Calculated properties

We ran RPBE//r²SCAN+rVV10 on the reaction Hf(OiPr)4 → Hf(OiPr)3* + OiPr* (with further changes of bonds; Hf(OiPr)4 = tetraisopropoxohafnium) on clean (001) surface of C54-TiSi<sub>2</sub> (slab cell with a surface area of 1.57 nm²) (remark: not checked against measurements; other bonds change too; the slab has a lower form) and found that its reaction energy with the products still adsorbed, referenced to the separated reactants is -0.64 eV.
When the etch step *NbOCl + *Cl → NbOCl2(g) (the Nb is an adatom, and takes Cl from the terrace) on Nb(110) with a terrace Cl density of 0.8 per nm² (A = 1.23 nm² per surface cell) is calculated with RPBE//r²SCAN+rVV10 (remark: not checked against measurements), the energy of reaction to the adsorbed products, desorption energy not included is 0.33 eV.
We ran rev-vdW-DF2//r²SCAN+rVV10 on the reaction F* + RuO4 → RuO4F* (bound by one of its O in the place of that F) on amorphous SiO<sub>2</sub> surface with 4.1 F atoms per nm² (slab cell with a surface area of 1.45 nm²) (remark: not checked against measurements; one patch of a glass that a learned potential made; the product is barely a minimum; the slab has a lower form) and found that its reaction energy with the products still adsorbed, referenced to the separated reactants is 1.12 eV.
We ran optB88-vdW//rev-vdW-DF2 on dissociation of adsorbed N<sub>2</sub> into 2 N adatoms on the Si-terminated TaSi<sub>2</sub>(10-12) surface (remark: not checked against measurements; the surface itself rearranges) and found that its reaction energy at infinite separation of the adsorbed species is -2.52 eV.
We ran r²SCAN+rVV10//rev-vdW-DF2 on the elementary step CF<sub>2</sub>O* + * → CFO* + F* on Co(0001) (remark: not checked against measurements) and found that its reaction energy at infinite separation of the adsorbed species is -1.30 eV.
We ran optB88-vdW//rev-vdW-DF2 on the reaction SiClF3* → SiF3* + Cl* on Si-terminated hexagonal MoSi2(10-11) (remark: not checked against measurements) and found that its reaction energy at infinite separation of the adsorbed species is -0.76 eV.
When the reaction AlH(CH3)* → Al(CH3)* + H* on Al/Ir-terminated IrAl(110) is calculated with optB88-vdW//rev-vdW-DF2 (remark: this method puts whole depositions too far uphill; a bond is so stretched that an adsorbate may be little more than its pieces), the reaction energy at infinite separation of the adsorbed species is -0.09 eV.
When the transfer of a 1,3-cyclohexadiene ligand from adsorbed RuO(chd) to the Ru(0001) surface to leave adsorbed RuO (chd: 1,3-cyclohexadiene) is calculated with r²SCAN+rVV10//rev-vdW-DF2 (remark: this method puts whole depositions too far uphill), the reaction energy at infinite separation of the adsorbed species is 0.21 eV.
We ran optB88-vdW//rev-vdW-DF2 on the reaction CH3CH2C* → CH3CHC* + H* on Mo/N-terminated β-Mo2N(001) (remark: not checked against measurements) and found that its reaction energy at infinite separation of the adsorbed species is -0.12 eV.
We ran RPBE//r²SCAN+rVV10 on the etch step (*Si)2(*SiF)Si• + F2(g) → (*Si)2(*SiF)SiF + F(g) (the dangling bond taking F from F2) on dimer-reconstructed Si(100)-(2×1) surface with each dimer atom capped by one F (A = 1.18 nm² per surface cell) (remark: not checked against measurements; other bonds change too) and found that its ΔE (separated reactants → separated products) is -3.53 eV.
We ran r²SCAN+rVV10//rev-vdW-DF2 on the elementary step SiH<sub>2</sub>* + * → SiH* + H* on Mo<sub>3</sub>Si(110) with Si termination (remark: not checked against measurements) and found that its reaction energy at infinite separation of the adsorbed species is 0.19 eV.
When the reaction MoO2Br2 → MoO2Br* + Br* at a full inhibitor layer of butanethiol (bound by BuSH → C4H9S* + ½ H2; 5.6 per nm²), less one molecule per cell, on pristine TiN(100) (slab cell with a surface area of 1.78 nm²) is calculated with optB88-vdW//r²SCAN+rVV10 (remark: not checked against measurements; other bonds change too; the inhibitors move aside, over an unknown barrier; the reference layer relaxed to a lower form), the reaction energy with the products still adsorbed, referenced to the separated reactants is -2.09 eV.
When the reaction Al(CH3CH(CH2)CH3)2(dmap)* → Al(CH3CH(CH2)CH3)(dmap)* + CH3CH(CH2)CH3* on Al-terminated θ-CuAl2(001) (dmap: 1-dimethylamino-2-propoxide) is calculated with RPBE//rev-vdW-DF2 (remark: this method puts whole depositions too far uphill), the reaction energy at infinite separation of the adsorbed species is -0.73 eV.
We ran r²SCAN+rVV10//rev-vdW-DF2 on the elementary step CH<sub>3</sub>C(C)CH<sub>3</sub>* + * → CH<sub>3</sub>C(C)CH<sub>2</sub>* + H* on Mo<sub>5</sub>Si<sub>3</sub>(110) with Si termination (remark: not checked against measurements) and found that its reaction energy at infinite separation of the adsorbed species is -0.02 eV.
When *SiHOCH(CH<sub>2</sub>N(CH<sub>3</sub>)<sub>2</sub>)(CH<sub>3</sub>) → *SiOCH(CH<sub>2</sub>N(CH<sub>3</sub>)<sub>2</sub>)(CH<sub>3</sub>) + *H on δ-Ni<sub>2</sub>Si(100) (Ni-term., b < a < c) is calculated with optB88-vdW//rev-vdW-DF2 (remark: not checked against measurements), the reaction energy at infinite separation of the adsorbed species is 0.08 eV.
We ran HSE06-D3(BJ)//r²SCAN+rVV10 on the reaction Cl* + H* → HCl(g) (recombinative desorption) at the two atoms of one dimer (Ge-Cl and Ge-H) on otherwise clean Si0.75Ge0.25(001)-2×1, strained to the lattice of Si (−1.0%) (2.36 nm² cell) (remark: not checked against measurements; one random arrangement of the alloy) and found that its ΔE<sub>rxn</sub> (separated products) is 1.89 eV, its E<sub>rxn</sub>, adsorbed final state, no desorption is 1.55 eV and its E<sub>des</sub> of the gaseous product is 0.34 eV.